Computed values

Neutral Va_Te (next to 1 Mo and 2 Zr) in a sheet of ZrMo₂Se₄Te₂ (27-atom cell) was studied in DFT-PBEsol, where its height between the outermost atoms equals 3.758 Å, its mean outward shift of the defect site's first shell of neighbours equals 0.152 Å and its largest shift of a host atom equals 0.295 Å. As substituting for Se in a sheet of BeSe (12.5% As) was studied in DFT (r2SCAN), where its height between the outermost atoms equals 3.205 Å, its mean distance from the doped site to its 4 nearest neighbours equals 2.270 Å and its change in area per atom equals -1.490 %. Within DFT (r2SCAN), neutral Va_Hf (next to 3 Se and 3 Te) in a sheet of Hf₂PtSe₃Te₃ (27-atom cell) is found to have a height between the outermost atoms of 3.454 Å, a mean outward shift of the defect site's first shell of neighbours of -0.052 Å and a largest shift of a host atom of 0.618 Å. Within r2SCAN+rVV10, a sheet of H2CoO2 in P-3m1 (2 layers) is found to have a height between the outermost atoms of 8.594 Å and a mean spacing of the layers of 4.551 Å. Neutral As_Se in a sheet of AsSeCl (36-atom cell) was studied in DFT-PBEsol, where its height between the outermost atoms equals 3.211 Å, its mean outward shift of the defect site's first shell of neighbours equals -0.133 Å and its largest shift of a host atom equals 0.155 Å. Neutral Va_Al in a sheet of CuAlTe₂ (36-atom cell) was studied in DFT (r2SCAN), where its height between the outermost atoms equals 3.433 Å, its mean outward shift of the defect site's first shell of neighbours equals -0.054 Å and its largest shift of a host atom equals 0.254 Å. Within DFT (r2SCAN), neutral Va_Se (site 3 of 7) in a sheet of Hf₂Ti₂Se₇Te (36-atom cell) is found to have a height between the outermost atoms of 3.433 Å, a mean outward shift of the defect site's first shell of neighbours of 0.397 Å and a largest shift of a host atom of 0.405 Å. Neutral Va_Se (site 6 of 6) in a sheet of SnPt₃S₂Se₆ (36-atom cell) was studied in hybrid DFT (HSE06), where its height between the outermost atoms equals 3.109 Å, its mean outward shift of the defect site's first shell of neighbours equals -0.003 Å and its largest shift of a host atom equals 0.087 Å. Ta_Ti in a sheet of TiS₂ (11.1% Ta) was studied in DFT (r2SCAN), where its height between the outermost atoms equals 2.858 Å, its mean distance from the doped site to its 6 nearest neighbours equals 2.445 Å and its change in area per atom equals -0.274 %. Ti_V (13-fold site) in a sheet of V₃S₂ (6.67% Ti) was studied in DFT (r2SCAN), where its height between the outermost atoms equals 4.910 Å, its mean distance from the doped site to its 13 nearest neighbours equals 2.761 Å and its change in area per atom equals 0.805 %. As_S in a sheet of Hf₂SSe₃ (12.5% As) was studied in DFT (r2SCAN), where its height between the outermost atoms equals 3.250 Å, its mean distance from the doped site to its 3 nearest neighbours equals 2.627 Å and its change in area per atom equals -0.371 %. Neutral Va_Ni in a sheet of IrNi₃Se₈ (36-atom cell) was studied in DFT (r2SCAN), where its height between the outermost atoms equals 3.037 Å, its mean outward shift of the defect site's first shell of neighbours equals -0.150 Å and its largest shift of a host atom equals 0.888 Å. A (101) film of Ba₄CaZn (about 8 Å thick (on the ordered crystal's own axes), with Sr for the outermost Ba) was studied in DFT-PBEsol (remark: doubtful), where its height between the outermost atoms equals 7.695 Å and its distance from a replaced site to the nearest atom of the rest of the film equals 3.848 Å. Within DFT (r2SCAN), neutral Al_Ga in a sheet of GaAlSe₃ (30-atom cell) is found to have a height between the outermost atoms of 8.678 Å, a mean outward shift of the defect site's first shell of neighbours of -0.030 Å and a largest shift of a host atom of 0.053 Å. Within hybrid DFT (HSE06), neutral Pb_Cd in a sheet of Pb₃CdSSe₃ (32-atom cell) is found to have a height between the outermost atoms of 3.312 Å, a mean outward shift of the defect site's first shell of neighbours of 0.039 Å and a largest shift of a host atom of 0.467 Å. Neutral S_Se (site 2 of 2) in a sheet of Zr₃S₂Se₄ (27-atom cell) was studied in DFT (r2SCAN), where its height between the outermost atoms equals 3.204 Å, its mean outward shift of the defect site's first shell of neighbours equals -0.015 Å and its largest shift of a host atom equals 0.021 Å. A sheet of SiSSe in P21/c (3 layers) was studied in HSE06+D3 (remark: doubtful: the cell may not be fully relaxed), where its height between the outermost atoms equals 16.26 Å and its mean spacing of the layers equals 6.427 Å. Within DFT-PBEsol, neutral Va_S (next to 2 As) in a sheet of AsS₂ (30-atom cell) is found to have a height between the outermost atoms of 3.089 Å, a mean outward shift of the defect site's first shell of neighbours of -0.215 Å and a largest shift of a host atom of 0.727 Å. Within hybrid DFT (HSE06), neutral Va_O (next to 2 Ge and 1 Pd) in a sheet of Pd₂GeO₆ (27-atom cell) is found to have a height between the outermost atoms of 2.104 Å, a mean outward shift of the defect site's first shell of neighbours of 0.079 Å and a largest shift of a host atom of 0.274 Å. Within DFT (r2SCAN), Cl_Se (next to 1 Sn and 2 W) in a sheet of W₂SnS₄Se₂ (16.7% Cl) is found to have a height between the outermost atoms of 3.492 Å and a change in area per atom of 1.567 %. Neutral Te_Cl in a sheet of SbTeCl (36-atom cell) was studied in DFT (r2SCAN), where its height between the outermost atoms equals 3.590 Å, its mean outward shift of the defect site's first shell of neighbours equals -0.012 Å and its largest shift of a host atom equals 0.165 Å. Within DFT (r2SCAN), a neutral Te vacancy in a sheet of LaTe2S (32-atom cell) is found to have a height between the outermost atoms of 8.980 Å, a mean outward shift of the defect site's first shell of neighbours of -0.050 Å and a largest shift of a host atom of 0.074 Å. Within DFT (r2SCAN), neutral Va_O in a sheet of AlOCl (24-atom cell) is found to have a height between the outermost atoms of 5.605 Å, a mean outward shift of the defect site's first shell of neighbours of -0.138 Å and a largest shift of a host atom of 0.300 Å. Within DFT (r2SCAN), neutral Va_Ti in a sheet of ZrTi₂SnSe₈ (24-atom cell) is found to have a height between the outermost atoms of 4.392 Å, a mean outward shift of the defect site's first shell of neighbours of -0.139 Å and a largest shift of a host atom of 0.700 Å. Neutral Va_S (next to 1 In and 2 Sc) in a sheet of ScInS₃ (20-atom cell) was studied in hybrid DFT (HSE06), where its height between the outermost atoms equals 7.240 Å, its mean outward shift of the defect site's first shell of neighbours equals -0.061 Å and its largest shift of a host atom equals 0.698 Å. Within DFT-PBEsol, neutral Va_Sn in a sheet of ZrTiSnS₆ (36-atom cell) is found to have a height between the outermost atoms of 3.982 Å, a mean outward shift of the defect site's first shell of neighbours of -0.319 Å and a largest shift of a host atom of 0.857 Å. A neutral Sn vacancy in a sheet of Sn3S4Se2 (36-atom cell) was studied in DFT (r2SCAN), where its height between the outermost atoms equals 3.990 Å, its mean outward shift of the defect site's first shell of neighbours equals -0.261 Å and its largest shift of a host atom equals 0.789 Å. Within DFT (r2SCAN), neutral Ta_Hf (site 2 of 2) in a sheet of Hf₃TaSe₈ (36-atom cell) is found to have a height between the outermost atoms of 3.289 Å, a mean outward shift of the defect site's first shell of neighbours of -0.059 Å and a largest shift of a host atom of 0.301 Å. Neutral Ta_Zr in a sheet of Zr₂TaSe₆ (36-atom cell) was studied in DFT (r2SCAN), where its height between the outermost atoms equals 3.205 Å, its mean outward shift of the defect site's first shell of neighbours equals -0.063 Å and its largest shift of a host atom equals 0.096 Å. A neutral Ti-on-Te antisite in a sheet of ZrTiSe2Te2 (36-atom cell) was studied in DFT (r2SCAN), where its height between the outermost atoms equals 3.828 Å, its mean outward shift of the defect site's first shell of neighbours equals 0.445 Å and its largest shift of a host atom equals 0.501 Å. Neutral Te_W (12-fold site) in a sheet of WSTe (36-atom cell) was studied in hybrid DFT (HSE06), where its height between the outermost atoms equals 3.774 Å and its largest shift of a host atom equals 0.246 Å. N_S (site 8 of 9) in a sheet of W₂Mo₃S₉Se (5.56% N) was studied in DFT (r2SCAN), where its height between the outermost atoms equals 3.584 Å, its mean distance from the doped site to its 3 nearest neighbours equals 1.992 Å and its change in area per atom equals -0.653 %.